Calculated properties

crystal; space group; method; electronic band gap at the r2SCAN+SOC level [eV]
BaGa₂ZrCl₈; P2/m; r²SCAN with spin–orbit coupling; 2.28
Sr₂CdO₂Br₂; C2/m; r²SCAN with spin–orbit coupling; 3.68